First-principles data

Formula & Space group & System & Functional & Energy relative to the unstrained structure [meV/atom] & Mean in-plane stress (negative in compression) [GPa] \\
\hline
NiCu & P$\bar{6}$m2, hexagonal & (0001) in-plane biaxial strain of -3% & MEAM (force field) & 26.51 & -13.62 \\
ordered W$_{0.5}$Mo$_{0.5}$S$_{0.25}$Se$_{1.75}$ & Cm, monoclinic & (100) in-plane biaxial strain of -1.5% & CHGNet 0.3.0+D3(BJ) (machine-learned potential) & 5.950 & -3.150 \\
ordered Ga$_{0.75}$Al$_{0.25}$P & Cm, monoclinic & (010) in-plane biaxial strain of -1% & GFN1-xTB (tight binding) & 1.987 & -1.453 \\
Ga$_{5}$AlN$_{6}$ & P3m1, trigonal & -3.6% equibiaxial strain in (10$\bar{1}$0), other strain components zero & PBE & 43.28 & -17.90 \\